Q: What does DFT (PBEsol) give for a neutral O vacancy (site 3 of 4) in HfZrO4 (P21) (24-atom cell)?
A: The average outward relaxation of the first-neighbor shell around the defect is 0.000 Å and the largest atomic shift in the host crystal is 0.068 Å.

Task: estimate the PBE+D3(BJ) result for a neutral vacant S site (site 2 of 4) in MoWS2Se2 (P3m1, no. 156) (periodic cell with 36 atoms).
Answer: average outward relaxation of the first-neighbor shell around the defect 0.015 Å and largest atomic shift in the host crystal 0.082 Å

Q: What does PBE+D3(BJ) give for a neutral vacant S site (site 3 of 4) in Sb4S4BrI3 (Pm, no. 6) (periodic cell with 24 atoms)?
A: The average outward relaxation of the first-neighbor shell around the defect is -0.147 Å and the largest atomic shift in the host crystal is 0.485 Å.

Task: estimate the DFT (PBEsol) result for a neutral vacant As site (site 4 of 5) in Al6PAs5 (P3m1, no. 156) (periodic cell with 48 atoms).
Answer: average outward relaxation of the first-neighbor shell around the defect -0.250 Å and largest atomic shift in the host crystal 0.537 Å

Task: estimate the DFT (PBEsol) result for a neutral P-on-As antisite in BaRh2AsP (I4mm) (25-atom cell).
Answer: average outward relaxation of the first-neighbor shell around the defect -0.028 Å and largest atomic shift in the host crystal 0.058 Å

Q: What does DFT (PBE) give for a neutral vacant Mo site (site 2 of 2) in CrMo2WN4 (P3m1, no. 156) (periodic cell with 32 atoms) (remark: doubtful)?
A: The average outward relaxation of the first-neighbor shell around the defect is -0.002 Å and the largest atomic shift in the host crystal is 0.104 Å.

Q: What does DFT (PBEsol) give for a neutral vacant Al site (site 3 of 4) in Al4InSb5 (Cm, no. 8) (periodic cell with 30 atoms)?
A: The average outward relaxation of the first-neighbor shell around the defect is -0.316 Å and the largest atomic shift in the host crystal is 0.390 Å.

Task: estimate the DFT (PBE) result for a neutral Zr vacancy (site 1 of 4) in HfZr4C2N3 (Cm) (30-atom cell).
Answer: average outward relaxation of the first-neighbor shell around the defect 0.113 Å and largest atomic shift in the host crystal 0.130 Å

Q: What does DFT (PBEsol) give for a neutral Na antisite on the Mg site in Mg2NaKAs2 (P4mm, no. 99) (periodic cell with 24 atoms)?
A: The average outward relaxation of the first-neighbor shell around the defect is 0.115 Å and the largest atomic shift in the host crystal is 0.141 Å.

Task: estimate the DFT (PBE) result for a neutral Pt-on-Ni antisite (4-fold site) in Pt3Pd2Ni3Si4 (Pm) (24-atom cell).
Answer: average outward relaxation of the first-neighbor shell around the defect 0.074 Å and largest atomic shift in the host crystal 0.113 Å

Q: What does DFT (PBE) give for a neutral Tl vacancy (next to 2 In, 6 Tl and 4 Y) in Y2Tl5In (I4/mmm) (32-atom cell)?
A: The average outward relaxation of the first-neighbor shell around the defect is -0.069 Å and the largest atomic shift in the host crystal is 0.163 Å.

Q: What does DFT (PBEsol) give for a neutral O vacancy (site 1 of 6) in CaZnO2 (P3m1) (36-atom cell)?
A: The average outward relaxation of the first-neighbor shell around the defect is -0.009 Å and the largest atomic shift in the host crystal is 0.070 Å.

Task: estimate the DFT (PBEsol) result for a neutral vacant Hg site in Hg4SeS3 (P-43m, no. 215) (periodic cell with 32 atoms).
Answer: average outward relaxation of the first-neighbor shell around the defect -0.207 Å and largest atomic shift in the host crystal 0.363 Å

Task: estimate the DFT (PBEsol) result for a neutral vacant Ta site in TaHfSi2 (R-3m, no. 166) (periodic cell with 28 atoms).
Answer: average outward relaxation of the first-neighbor shell around the defect -0.288 Å and largest atomic shift in the host crystal 0.291 Å

Task: estimate the DFT (PBEsol) result for a neutral vacant K site (site 2 of 2) in Nb2TaK3O9 (Amm2, no. 38) (periodic cell with 30 atoms).
Answer: average outward relaxation of the first-neighbor shell around the defect 0.026 Å and largest atomic shift in the host crystal 0.039 Å

Q: What does DFT (PBEsol) give for a neutral vacant As site (site 3 of 6) in Al3Ga2InAs6 (Pm, no. 6) (periodic cell with 24 atoms)?
A: The average outward relaxation of the first-neighbor shell around the defect is -0.158 Å and the largest atomic shift in the host crystal is 0.790 Å.

Task: estimate the DFT (PBE) result for a neutral vacant Ge site (next to 3 Ge and 1 Si) in GeSi3 (P21/m, no. 11) (periodic cell with 32 atoms).
Answer: average outward relaxation of the first-neighbor shell around the defect -0.091 Å and largest atomic shift in the host crystal 0.426 Å

Q: What does DFT (r2SCAN) give for a neutral Sn antisite on the Mg site in SnMg4SiO8 (F-43m, no. 216) (periodic cell with 28 atoms)?
A: The average outward relaxation of the first-neighbor shell around the defect is 0.162 Å and the largest atomic shift in the host crystal is 0.469 Å.

Task: estimate the DFT (PBEsol) result for a neutral Ni-on-Pt antisite in L12 NiPt3 (Pm-3m) (32-atom cell).
Answer: average outward relaxation of the first-neighbor shell around the defect -0.036 Å and largest atomic shift in the host crystal 0.045 Å

Q: What does DFT (PBE) give for a neutral Mg vacancy (site 1 of 2) in Mg4GeSiO8 (P3m1) (28-atom cell)?
A: The average outward relaxation of the first-neighbor shell around the defect is 0.142 Å and the largest atomic shift in the host crystal is 0.170 Å.

Q: What does DFT (PBEsol) give for a neutral As-on-P antisite (site 1 of 2) in Ga6P2As3Sb (P3m1) (36-atom cell)?
A: The average outward relaxation of the first-neighbor shell around the defect is 0.068 Å and the largest atomic shift in the host crystal is 0.070 Å.

Task: estimate the DFT (PBE) result for a neutral N vacancy in MgGeN2 (R-3m) (28-atom cell).
Answer: average outward relaxation of the first-neighbor shell around the defect 0.028 Å and largest atomic shift in the host crystal 0.056 Å

Q: What does DFT (PBE) give for a neutral vacant Zr site in Zr2Hf3N5 (R-3m, no. 166) (periodic cell with 30 atoms)?
A: The average outward relaxation of the first-neighbor shell around the defect is 0.074 Å and the largest atomic shift in the host crystal is 0.092 Å.

Task: estimate the DFT (r2SCAN) result for a neutral vacant S site (site 3 of 5) in Be3Cd3S5Se (P3m1, no. 156) (periodic cell with 36 atoms).
Answer: average outward relaxation of the first-neighbor shell around the defect 0.289 Å and largest atomic shift in the host crystal 1.667 Å